Computed values

An In atom (bonded to 6 O; 3.83 Å from the defect) at an O vacancy (charge 0; the missing O was bonded to 2 In, 1 Ga and 1 Zn; nearest metals Ga at 1.6 Å, Zn at 1.7 Å, In at 2.5 Å, In at 3.2 Å and Ga at 3.8 Å) in amorphous InGaZnO4 of low density (5.24 g/cm³) was studied in HSE06 on r2SCAN geometries (remark: such values missed their lab check, which had only other elements; a learned potential made the glass), where its quadrupole coupling constant C_Q of ¹¹⁵In equals 256 MHz.